{"formula": "monoclinic In3AsSe3", "sg": "Cm", "xc": "an optimally tuned hybrid (PBE-based, with a spin-orbit correction)", "computed excess of the least direct gap over the band gap, by the optimally tuned hybrid [eV]": 0.00}
{"formula": "orpiment (As2S3)", "xc": "an optimally tuned hybrid (PBE-based, with a spin-orbit correction)", "computed excess of the least direct gap over the band gap, by the optimally tuned hybrid [eV]": 0.25}
{"formula": "Al4As2S3", "sg": "Cc", "xc": "an optimally tuned hybrid (PBE-based, with a spin-orbit correction)", "computed excess of the least direct gap over the band gap, by the optimally tuned hybrid [eV]": 0.00}
{"formula": "monoclinic LuYO2(O2)", "sg": "Cm", "xc": "an optimally tuned hybrid (PBE-based, with a spin-orbit correction)", "computed excess of the least direct gap over the band gap, by the optimally tuned hybrid [eV]": 0.16}
{"formula": "trigonal Ca7Si16O39", "sg": "P-3", "xc": "an optimally tuned hybrid (PBE-based)", "computed excess of the least direct gap over the band gap, by the optimally tuned hybrid [eV]": 0.00, "tuned share of exact exchange at short range [%]": 33.4, "spread of the Wannier function that it's tuned on [Å²]": 0.97}
{"formula": "hexagonal MoN2H2", "sg": "P6_3/mmc", "xc": "an optimally tuned hybrid (PBE-based, with a spin-orbit correction)", "computed excess of the least direct gap over the band gap, by the optimally tuned hybrid [eV]": 0.00}
{"formula": "chalcopyrite BeSiAs2", "xc": "an optimally tuned hybrid (PBE-based, with a spin-orbit correction)", "computed excess of the least direct gap over the band gap, by the optimally tuned hybrid [eV]": 0.01}
{"formula": "Ba4Al6O13", "sg": "P63mc", "xc": "an optimally tuned hybrid (PBE-based, with a spin-orbit correction)", "computed excess of the least direct gap over the band gap, by the optimally tuned hybrid [eV]": 0.00}
{"formula": "monoclinic Ga2S3", "sg": "Cc", "xc": "an optimally tuned hybrid (PBE-based, with a spin-orbit correction)", "computed excess of the least direct gap over the band gap, by the optimally tuned hybrid [eV]": 0.00}
{"formula": "trigonal Cu2GaAlO4", "sg": "P-3m1", "xc": "an optimally tuned hybrid (PBE-based, with a spin-orbit correction)", "computed excess of the least direct gap over the band gap, by the optimally tuned hybrid [eV]": 1.01}
{"formula": "CsGaTe2", "sg": "C2/c", "xc": "an optimally tuned hybrid (PBE-based, with a spin-orbit correction)", "computed excess of the least direct gap over the band gap, by the optimally tuned hybrid [eV]": 0.36}
{"formula": "CdIn2SnP4", "sg": "I-4", "xc": "an optimally tuned hybrid (PBE-based, with a spin-orbit correction)", "computed excess of the least direct gap over the band gap, by the optimally tuned hybrid [eV]": 0.00}
{"formula": "C", "sg": "Immm", "xc": "an optimally tuned hybrid (PBE-based)", "computed excess of the least direct gap over the band gap, by the optimally tuned hybrid [eV]": 0.19, "tuned share of exact exchange at short range [%]": 23.2, "spread of the Wannier function that it's tuned on [Å²]": 1.86}
{"formula": "monoclinic Bi3S4Cl", "sg": "C2/m", "xc": "an optimally tuned hybrid (PBE-based, with a spin-orbit correction)", "computed excess of the least direct gap over the band gap, by the optimally tuned hybrid [eV]": 0.02}
{"formula": "hexagonal CaB2O4", "sg": "P6/mcc", "xc": "an optimally tuned hybrid (PBE-based)", "computed excess of the least direct gap over the band gap, by the optimally tuned hybrid [eV]": 0.00, "tuned share of exact exchange at short range [%]": 35.3, "spread of the Wannier function that it's tuned on [Å²]": 1.52}
{"formula": "orthorhombic SnGeO4", "sg": "Cmmm", "xc": "an optimally tuned hybrid (PBE-based, with a spin-orbit correction)", "computed excess of the least direct gap over the band gap, by the optimally tuned hybrid [eV]": 0.00}
{"formula": "CuCd2AlTe4", "sg": "I-42m", "xc": "an optimally tuned hybrid (PBE-based, with a spin-orbit correction)", "computed excess of the least direct gap over the band gap, by the optimally tuned hybrid [eV]": 0.00}
{"formula": "rhombohedral Tl2ReTcSe4", "sg": "R-3", "xc": "an optimally tuned hybrid (PBE-based, with a spin-orbit correction)", "computed excess of the least direct gap over the band gap, by the optimally tuned hybrid [eV]": 0.00}
{"formula": "orthorhombic BC2P", "sg": "Pna2_1", "xc": "an optimally tuned hybrid (PBE-based)", "computed excess of the least direct gap over the band gap, by the optimally tuned hybrid [eV]": 0.45, "tuned share of exact exchange at short range [%]": 23.8, "spread of the Wannier function that it's tuned on [Å²]": 1.78}
{"formula": "monoclinic Ag2HgSiTeS3", "sg": "Cm", "xc": "an optimally tuned hybrid (PBE-based, with a spin-orbit correction)", "computed excess of the least direct gap over the band gap, by the optimally tuned hybrid [eV]": 0.20}
{"formula": "trigonal GaGe2Si2As", "sg": "P3m1", "xc": "an optimally tuned hybrid (PBE-based, with a spin-orbit correction)", "computed excess of the least direct gap over the band gap, by the optimally tuned hybrid [eV]": 0.19}
{"formula": "rhombohedral HgCdBr4", "sg": "R-3m", "xc": "an optimally tuned hybrid (PBE-based, with a spin-orbit correction)", "computed excess of the least direct gap over the band gap, by the optimally tuned hybrid [eV]": 0.00}
{"formula": "trigonal CsTiWO4(AsO4)", "sg": "P3", "xc": "an optimally tuned hybrid (PBE-based, with a spin-orbit correction)", "computed excess of the least direct gap over the band gap, by the optimally tuned hybrid [eV]": 0.01}
{"formula": "tetragonal AgGa2AsP4", "sg": "I-42m", "xc": "an optimally tuned hybrid (PBE-based, with a spin-orbit correction)", "computed excess of the least direct gap over the band gap, by the optimally tuned hybrid [eV]": 0.29}
{"formula": "trigonal RbBiMo2O8", "sg": "P-3m1", "xc": "an optimally tuned hybrid (PBE-based, with a spin-orbit correction)", "computed excess of the least direct gap over the band gap, by the optimally tuned hybrid [eV]": 0.00}
{"formula": "orthorhombic IrP2", "sg": "Fdd2", "xc": "an optimally tuned hybrid (PBE-based, with a spin-orbit correction)", "computed excess of the least direct gap over the band gap, by the optimally tuned hybrid [eV]": 0.50}
{"formula": "monoclinic Bi2MgTiO6", "sg": "P2_1/c", "xc": "an optimally tuned hybrid (PBE-based, with a spin-orbit correction)", "computed excess of the least direct gap over the band gap, by the optimally tuned hybrid [eV]": 0.21}
{"formula": "monoclinic Ga3AlN4", "sg": "Cm", "xc": "an optimally tuned hybrid (PBE-based, with a spin-orbit correction)", "computed excess of the least direct gap over the band gap, by the optimally tuned hybrid [eV]": 0.00}
{"formula": "orthorhombic AgNbO3", "sg": "Pmc2_1", "xc": "an optimally tuned hybrid (PBE-based, with a spin-orbit correction)", "computed excess of the least direct gap over the band gap, by the optimally tuned hybrid [eV]": 0.14}
{"formula": "NaTlGa2Te3", "sg": "C2/m", "xc": "an optimally tuned hybrid (PBE-based, with a spin-orbit correction)", "computed excess of the least direct gap over the band gap, by the optimally tuned hybrid [eV]": 0.08}
{"formula": "α-BeO", "xc": "an optimally tuned hybrid (PBE-based)", "computed excess of the least direct gap over the band gap, by the optimally tuned hybrid [eV]": 0.00, "tuned share of exact exchange at short range [%]": 36.6, "spread of the Wannier function that it's tuned on [Å²]": 0.81}
{"formula": "monoclinic MgP4", "sg": "P2_1/c", "xc": "an optimally tuned hybrid (PBE-based)", "computed excess of the least direct gap over the band gap, by the optimally tuned hybrid [eV]": 0.14, "tuned share of exact exchange at short range [%]": 20.9, "spread of the Wannier function that it's tuned on [Å²]": 1.89}